Computed values

GeO$_{2}$ (R32) | r2SCAN+SOC | spin-splitting energy ΔE (VB) 0.00 meV | energy separation of the spin-split conduction bands 0.00 meV
Sr$_{3}$In$_{2}$(SeO$_{3}$)$_{6}$ (R-3c) | r2SCAN+SOC | spin-splitting energy ΔE (VB) 0.00 meV | k-linear spin-splitting coefficient of the valence band 0.00 eV Å | energy separation of the spin-split conduction bands 0.00 meV | linear spin-splitting coefficient of the conduction band 0.00 eV Å
C$_{6}$H$_{8}$N$_{10}$ (P2$_{1}$/c) | r2SCAN+SOC | spin-splitting energy ΔE (VB) 0.00 meV | k-linear spin-splitting coefficient of the valence band 0.00 eV Å | energy separation of the spin-split conduction bands 0.00 meV | linear spin-splitting coefficient of the conduction band 0.00 eV Å
Ba$_{2}$Mg$_{2}$CuP$_{3}$ (P6$_{3}$/mmc) | r2SCAN+SOC | spin-splitting energy ΔE (VB) 0.00 meV | k-linear spin-splitting coefficient of the valence band 0.00 eV Å | energy separation of the spin-split conduction bands 0.00 meV | linear spin-splitting coefficient of the conduction band 0.00 eV Å
C$_{8}$H$_{6}$ClF$_{3}$N$_{2}$O$_{4}$ (P-1) | r2SCAN+SOC | spin-splitting energy ΔE (VB) 0.00 meV | k-linear spin-splitting coefficient of the valence band 0.00 eV Å | energy separation of the spin-split conduction bands 0.00 meV | linear spin-splitting coefficient of the conduction band 0.00 eV Å
C13H15N3O3 (Cc) | r2SCAN+SOC | spin-splitting energy ΔE (VB) 0.00 meV | energy separation of the spin-split conduction bands 0.00 meV
RbPbVS$_{4}$ (P2$_{1}$/m) | r2SCAN+SOC | spin-splitting energy ΔE (VB) 0.00 meV | k-linear spin-splitting coefficient of the valence band 0.00 eV Å | energy separation of the spin-split conduction bands 0.00 meV | linear spin-splitting coefficient of the conduction band 0.00 eV Å
C4SBr4 (Pc) | r2SCAN+SOC | spin-splitting energy ΔE (VB) 5 meV | k-linear spin-splitting coefficient of the valence band 0.10 eV Å | energy separation of the spin-split conduction bands 7 meV | linear spin-splitting coefficient of the conduction band 0.08 eV Å
RbLuPo$_{2}$ (R-3m) | r2SCAN+SOC | spin-splitting energy ΔE (VB) 0.00 meV | k-linear spin-splitting coefficient of the valence band 0.00 eV Å | energy separation of the spin-split conduction bands 0.00 meV | linear spin-splitting coefficient of the conduction band 0.00 eV Å
BaSrTe$_{4}$ (P4/nbm) | r2SCAN+SOC | spin-splitting energy ΔE (VB) 0.00 meV | k-linear spin-splitting coefficient of the valence band 0.00 eV Å | energy separation of the spin-split conduction bands 0.00 meV | linear spin-splitting coefficient of the conduction band 0.00 eV Å
LiNb(PO$_{4}$)$_{2}$ (C2/m) | r2SCAN+SOC | spin-splitting energy ΔE (VB) 0.00 meV | k-linear spin-splitting coefficient of the valence band 0.00 eV Å | energy separation of the spin-split conduction bands 0.00 meV | linear spin-splitting coefficient of the conduction band 0.00 eV Å
C$_{4}$H$_{4}$O$_{2}$N$_{2}$ (P2$_{1}$/c) | r2SCAN+SOC | spin-splitting energy ΔE (VB) 0.00 meV | k-linear spin-splitting coefficient of the valence band 0.00 eV Å | energy separation of the spin-split conduction bands 0.00 meV | linear spin-splitting coefficient of the conduction band 0.00 eV Å
NaBrO4·H2O (C2/c) | r2SCAN+SOC | spin-splitting energy ΔE (VB) 0.00 meV | k-linear spin-splitting coefficient of the valence band 0.00 eV Å | energy separation of the spin-split conduction bands 0.00 meV | linear spin-splitting coefficient of the conduction band 0.00 eV Å
CsPb (I41/acd) | r2SCAN+SOC | spin-splitting energy ΔE (VB) 0.00 meV | k-linear spin-splitting coefficient of the valence band 0.00 eV Å | energy separation of the spin-split conduction bands 0.00 meV | linear spin-splitting coefficient of the conduction band 0.00 eV Å
LuBiV2O8 (I-4m2) | r2SCAN+SOC | spin-splitting energy ΔE (VB) 20 meV | energy separation of the spin-split conduction bands 140 meV
Cs$_{2}$SeBr$_{4}$Cl$_{2}$ (I4/mmm) | r2SCAN+SOC | spin-splitting energy ΔE (VB) 0.00 meV | k-linear spin-splitting coefficient of the valence band 0.00 eV Å | energy separation of the spin-split conduction bands 0.00 meV | linear spin-splitting coefficient of the conduction band 0.00 eV Å